DFT-r2SCAN run on cubic TiNbF6 in #225 (remark: doubtful: a missing or small moment may come from starting with too little spin, or none) finished: total magnetic moment per atom = 0.14 μB/atom
DFT-r2SCAN run on Sc2ZrTiCo4 in P4/mmm, +2.4% biaxial strain in the (100) plane (remark: doubtful) finished: density of electronic states g(E) within roughly 0.2 eV on either side of the Fermi level = 0.397 states/eV per atom, spin polarization P close to the Fermi level = 59.43 %, max. atomic spin moment ms = 1.339 μB, energy difference ΔE with respect to the unstrained lattice = 12.79 meV/atom, mean in-plane stress (negative in compression) = 5.425 GPa
DFT-PBEsol run on CuScSe2 in P3m1 finished: Debye temperature derived from elastic moduli = 292.4 K
DFT-PBEsol run on tetragonal LuScRh2Te2 in #115 finished: ΔEf = -1.08 eV per atom
DFT-r2SCAN run on tetragonal NbWFe2Co8 in #115 finished: density of electronic states g(E) within roughly 0.4 eV on either side of the Fermi level = 1.041 states/eV per atom, spin polarization P close to the Fermi level = -50.52 %, max. atomic spin moment ms = 2.902 μB
DFT-PBEsol run on LiO in P63/mmc, started as wurtzite (remark: doubtful) finished: average Fermi velocity = 1.811 10⁵ m/s
HSE06+D3(BJ) run on trigonal Zr3SSe3Te2 in #156, biaxial ε∥ = +1.2%, (0001) plane (remark: doubtful) finished: theoretical minimum direct band gap = 0.594 eV
PET-OMAD-S (machine-learned potential) run on Cu4In4Se7S in Imm2, -3.6% uniaxial strain along [010] finished: energy difference ΔE with respect to the unstrained lattice = 6.183 meV/atom, longitudinal stress in uniaxial tension (+) or compression (−) = -2.300 GPa